Computed values

InGa5As6 in Cm | DFT-PBEsol (remark: doubtful: the gap is so narrow that the bands may be crossed or inverted) | calculated band gap Eg 0.12 eV
HgGeSe₂, nanosheet | DFT-PBEsol (remark: doubtful) | CBM depth below vacuum 5.42 eV
GeSb₂S₄, nanosheet, strained -0.5% along both in-plane axes | rev-vdW-DF2 (remark: doubtful) | CBM depth below vacuum 6.00 eV
Ag-Cu-Pd-Sn compound AgCuPdSn in R3m, #160 | r2SCAN+rVV10 | volume 16.0 Å^3/atom
titanium niobium vanadium nitride (Ti₂NbVN₄) in C2/m, #12 | DFT-PBEsol | minimum first-shell distance around Ti 2.033 Å | maximum first-shell Ti–neighbour separation r_max 2.165 Å
indium sodium oxide (In₃Na₅O₄) in C2/m, #12 | DFT-PBE | enthalpy of formation -0.88 eV/atom
hafnium platinum sulfide (HfPtS₄) in P2/m, #10 | HSE06@PBE | calculated band gap Eg 1.26 eV
ordered In₀.₅Al₀.₅P₀.₅As₀.₅ in P3m1, #156 | PET-MAD-S 1.6 (machine-learned potential) | lowest zone-center optical phonon frequency (negative if imaginary) 73.06 cm^-1